DFT results

| compound | space group | system | functional | atomic volume [Å3/atom] |
|---|---|---|---|---|
| HgS2Se2SiZn | P-4 | -1.5% (110) biaxial strain | PBEsol | 22.2 |